With PBEsol at r2SCAN's lattice, we obtain for the Mg(Si)-C(Si) associate in 4H-silicon carbide (4H polytype, charge state 0, C1 symmetry, close to Cs) (remark: the ground state's spin is unsure) a shortest C–C bond length at the defect of 1.429 Å.
Calculations on the C(O)-C(O) associate in β-gallium oxide in C2/m, no. 12 (charge -1, at a 3-fold site of O, Ci but nearly C2h symmetry) with PBEsol at r2SCAN's lattice yield a carbon–carbon bond distance in the defect centre of 1.466 Å.
With RPBE at r2SCAN's lattice, we obtain for the C(O)-C(O) associate in monoclinic hafnium oxide (charge state -2, on 4-fold and 3-fold coordinated O sites, C1 symmetry) a carbon–carbon bond distance in the defect centre of 1.557 Å.
Calculations on C on O's site next to C on O's site in HfZrO4 in Pc (polar orthorhombic phase, Hf and Zr in alternate (001) planes, charge -2, at a 4-fold site of O and a 3-fold site of O, C1 symmetry) with PBEsol at r2SCAN's lattice yield a carbon–carbon bond distance in the defect centre of 1.499 Å.